1. Y2ScNiCu2Al3 [Amm2]: r2SCAN+rVV10 theoretical band gap 0.00 eV